Computed values

Q: What does HSE06-D3//r2SCAN+rVV10 give for CoCp(CO)2 adsorbed on Si(100)-(2×1), with one NH2 and one H on each dimer, and every NH2 on the same side of the row (coverage 0.85 per nm², intact) (remark: not checked against measurements)?
A: The adsorption energy, defined as E(adsorbate/surface) − E(surface) − E(free adsorbate) is -0.62 eV.

Task: estimate the RPBE-D3//r2SCAN+rVV10 result for MeSH adsorbed on bare Ge(100), with buckled dimers (p(2×2)) (coverage 0.78 per nm², intact) (remark: the same calculation in r2SCAN+rVV10 missed its lab check).
Answer: adsorption energy, defined as E(adsorbate/surface) − E(surface) − E(free adsorbate) -0.81 eV

Q: What does B2GP-PLYP-D3(BJ)//ωB97X-D3(BJ) give for the formation of the C$_{2}$H$_{4}$⁺/WCl$_{5}$⁻ ion pair in electron collisions with free WCl$_{5}$(C$_{2}$H$_{4}$) molecules (remark: not checked against measurements)?
A: The reaction threshold energy from thermochemistry at 0 K is 7.41 eV.

Q: What does rev-vdW-DF2 give for the band of the antisymmetric Ru-C stretch of CH bonded to two C and Ru (mixed with the skeletal bend at CH bonded to two C and Ru; one mode per cell) at the reacting site after the step O-H* + Ru(EtCp)(dmpd) → O-Ru(EtCp)* + Hdmpd (dmpd = 2,4-dimethylpentadienyl) on (101) surface of α-cristobalite SiO$_{2}$ with 4.9 Q³ silanols/nm² (1.6 nm² cell) (remark: not checked against measurements; the product may have lower forms)?
A: The absolute IR intensity A per cell (E-field perpendicular to the surface) is 2.0 km/mol.

Task: estimate the r2SCAN ΔSCF result for an In atom (neighbours O at 2.11, 2.19, 2.22, 2.26, 2.28 and 2.44 Å; nearest metal Ga at 3.13 Å) in amorphous In-Ga-O with In:Ga = 1:1 (defect-free, quenched sample 4) (remark: not checked against measurements; a learned potential made the glass).
Answer: XPS chemical shift ΔE$_{b}$ of the In 3d level relative to its mean in the defect-free film 0.51 eV

Task: estimate the PBEsol ΔSCF on HSE06 geometries result for a Si atom (bonded to 1 O at 1.74 Å, 1 Si at 2.33 Å and 1 Ge at 2.44 Å; 3.1 Å from the defect's centre; 0.8 Å into the amorphous SiO2 from the interface) at an O vacancy with added F (charge -1; 3.8 Å into the amorphous SiO2 from the interface) in a stack of SiO2 on Si0.75Ge0.25(001) strained to Si (remark: atoms' shifts narrowly missed their lab check; one small model of the interface; the alloy is an ordered stand-in; the frozen core made Si's shifts 12% too large in test molecules).
Answer: ΔE$_{B}$(Si 2p) relative to the same atom in the defect-free system -2.13 eV, initial-state contribution to the Si 2p core-level shift relative to the same atom without the defect -1.68 eV and final-state (screening) contribution to the Si 2p binding energy shift relative to the same atom in the defect-free structure -0.45 eV

Task: estimate the a mean-field microkinetic model on rev-vdW-DF2 (worse than guessing on published processes) result for thermal ALD of Al3Ti on Al-terminated Al3Ti(110) from TiCpCl3, then Al(CH3)3, then H2 (doses: 10 Pa for 2 s then 100 Pa for 10 s then 100 Pa for 10 s, with 5 s purges) (remark: this model missed its lab check; the model has no sink for the precursor's carbon, so any that stays limits growth; no growth of Al3Ti, with solid TiC favoured; that may be false, as this functional puts deposition too far uphill; not yet steady).
Answer: net GPC (Al, 100 °C) -0.0055 atoms/nm², net GPC (Ti, 100 °C) 0.00 atoms/nm², net GPC (Al, 200 °C) -0.0070 atoms/nm², net GPC (Ti, 200 °C) 0.00 atoms/nm², net GPC (Al, 300 °C) 0.011 atoms/nm² and net GPC (Ti, 300 °C) 0.00 atoms/nm²

Task: estimate the ωB97M-V//ωB97X-D3(BJ) result for the gas-phase dissociation Sn(NEtMe)⁻ → Sn + NEtMe⁻ (remark: not checked against measurements; an atom's spin-orbit lowering may be too small).
Answer: ΔE of dissociation at 0 K 2.50 eV

Task: estimate the a mean-field microkinetic model on r2SCAN+rVV10//rev-vdW-DF2 (worse than guessing on published processes) result for thermal ALD of IrAl on Al/Ir-terminated IrAl(110) from IrCp(CO)2, then AlI3, then H2 (doses: 10 Pa for 2 s then 100 Pa for 10 s then 100 Pa for 10 s, with 5 s purges) (remark: this model missed its lab check; the model has no sink for the precursor's carbon, so any that stays limits growth; no growth of IrAl; that may be false, as this functional puts deposition too far uphill).
Answer: net GPC (Al, 200 °C) 0.10 atoms/nm² and net GPC (Ir, 200 °C) 0.10 atoms/nm²

Task: estimate the r2SCAN + T-matrix and Boltzmann transport result for a vanadium-on-Ga substitution in AsGa (neutral, 2 unpaired electrons, 1e20 defects/cm³) (remark: this method missed its lab check; leaves out scattering by the defect's spin or reorientation).
Answer: reduction in lattice thermal conductivity at 300 K 21 % and thermal resistivity increment ΔW (300 K) 6.1 m K/kW

Q: What does HSE06 ΔSCF on r2SCAN+rVV10 geometries give for a C atom (in C5H5Ru; bonded to H, 2 C and Ru; one of 5 alike) of the adsorbed product of the step N-H* + RuCp2 → N-Ru(C5H5)* + CpH on β-Si3N4(0001) with 6.0 NH2 and 6.0 NH per nm² (coverage 0.67 per nm²) (remark: its lab check passed, but had no case like this; the product may have lower forms)?
A: The C 1s core ionization energy (relative to the vacuum level of the surface with no adsorbate, calibrated using one experimental peak) is 289.09 eV.

Q: What does DD-PBE0 give for the O-site N dopant in amorphous InGaZnO (In/Ga/Zn = 1/4/1) (at an O site originally bonded to Ga at 1.91 Å, Zn at 1.92 Å, In at 2.44 Å) (remark: a learned potential made the glass; not checked against measurements, and a related check on crystals missed; a single hole may be bound too weakly; one site in one model)?
A: The (+1/0) CTL below the CBM is 1.54 eV, the (0/-1) CTL below the CBM is 1.55 eV, the (+1/0) CTL above the VBM is 2.74 eV and the (0/-1) CTL above the VBM is 2.73 eV.

Q: What does PBE0-D3(BJ)//ωB97X-D3(BJ) give for the gas-phase dissociative electron attachment e⁻ + TaEtCl3 → TaEtCl2⁻ + Cl (remark: not checked against measurements; a ground state's spin is unsure)?
A: The reaction threshold energy from thermochemistry at 0 K is 3.73 eV.

Task: estimate the ωB97M-V//ωB97X-D3(BJ) result for gaseous WO⁻ (quartet, anion of: tungsten monoxide) (remark: the doublet is spin-contaminated, so the true gap may differ much).
Answer: electronic energy of the doublet relative to the quartet 0.40 eV

Q: What does HSE06 on r2SCAN geometries give for a Ga atom (bonded to 5 O at 1.87 to 2.07 Å) in amorphous Ga-Zn oxide (Ga:Zn = 2:1) (defect-free, quenched sample 1) (remark: such values missed their lab check; a learned potential made the glass)?
A: The nuclear quadrupole coupling constant C_Q of ⁷¹Ga is -9.6 MHz.

Q: What does r²SCAN give for an In atom (bonded to 5 O; to 6 O without the defect; 2.57 Å from the defect) at an O vacancy (charge 0; the missing O was bonded to 3 In and 1 Ga; nearest metals Ga at 1.8 Å, In at 2.0 Å, In at 2.3 Å, In at 2.6 Å and Ga at 3.6 Å) in amorphous form of InGaZnO$_{4}$ (remark: such values missed their lab check, which had only other elements; a learned potential made the glass; it may ionize in a larger cell; the sign means little, as η is near 1)?
A: The indium-115 quadrupolar coupling C_Q is -177 MHz and the asymmetry parameter of the nuclear quadrupole interaction is 0.94.

Q: What does r2SCAN+rVV10 give for the reaction Si(nPr)Cl3 → Si(nPr)Cl2* + Cl* (Si(nPr)Cl3 = trichloro(propyl)silane) on bare Cu(111) (0.88 nm² cell) (remark: not checked against measurements)?
A: The energy of the adsorbed products relative to the separated reactants is -1.54 eV.

Q: What does ωB97M-V//ωB97X-D3(BJ) give for the reactant complex of the gas-phase protolysis RhCl(CO)2 + CH3CH(CH3)OH → Rh(CH3CH(CH3)O)(CO)2 + HCl (singlet) (remark: not checked against measurements)?
A: The ΔH(298 K) relative to separated reactants is -125.6 kJ/mol.

Q: What does scalar-relativistic Hartree-Fock give for the isolated neutral Na–Y diatomic system (lowest electronic state found, relative to the separate atoms) (remark: not checked against measurements)?
A: The E$_{int}$ at R = 1.1 Å is 60.20 eV, the E$_{int}$ at R = 1.2 Å is 42.88 eV, the E$_{int}$ at R = 1.3 Å is 30.61 eV, the E$_{int}$ at R = 1.4 Å is 21.89 eV, the E$_{int}$ at R = 1.5 Å is 15.77 eV and the E$_{int}$ at R = 1.6 Å is 11.30 eV.

Task: estimate the rev-vdW-DF2 result for an ordered monolayer of the carboxylic acid C12H24O3 (R-COOH → RCOO* + ½ H2, R = 11-hydroxyundecyl) on pristine (0001) facet of Ru (5.29 molecules per nm², 1 per cell) (remark: this kind of calculation missed its lab check; such tilts were far too large).
Answer: chain tilt with respect to the substrate normal 10 degrees

Task: estimate the r²SCAN result for polar orthorhombic (Pca21) HfO2 with Ca on 3.12% of the cation sites and compensating vacancies on 1.56% of the O sites ((001) film at 0% biaxial strain, one quasi-random Hf31CaO63 cell, single domain, axis 1 the long one and 3 along the polarization as counted from fluorite) (remark: not checked against measurements).
Answer: effective d$_{33}$ of a film clamped by its substrate, along the film normal -2.94 pm/V

Q: What does RPBE on r2SCAN+rVV10 geometries give for Hf adatom on free-standing monovacancy graphene (one C atom missing) (remark: not checked against measurements; leaving the opening costs more)?
A: The activation energy for penetration of the sheet from the site where it lands is 4.95 eV.

Task: estimate the rev-vdW-DF2//r2SCAN+rVV10 result for the reaction Br* + H* → HBr(g) (recombinative desorption) at two neighbouring top atoms (Si-Br and Ge-H) on otherwise H-saturated Si(111) (1.15 nm² cell) (remark: r2SCAN+rVV10 missed its lab check on barriers; a state with two lone dangling bonds may have a lower, spin-polarized form; the saddle may be that of another motion).
Answer: energy barrier 2.38 eV, energy barrier of the reverse surface reaction, from adsorbed products 0.05 eV and overall energy barrier including desorption (largest rise from any state to a later one) 2.94 eV

Task: estimate the r2SCAN on r2SCAN+rVV10 geometries result for a surface Co atom (bonded to 9 Co, and to O and C of the adsorbate; 0.1 Å above the adsorbate-free surface's top heavy atom; one of 2 alike) beside reacted W(CO)6 (split into C5O5W (on Co) and CO (on Co)) on pristine cobalt (0001) substrate (coverage 1.19 per nm²) (remark: other products may be lower).
Answer: ground-state QTAIM charge of Co 0.17 e, Bader charge on core-ionised Co, counting the hole's positive charge 0.05 e, ground-state spin moment on the cobalt atom 1.84 Bohr magnetons and site-resolved Co spin moment after core-hole creation 0.51 Bohr magnetons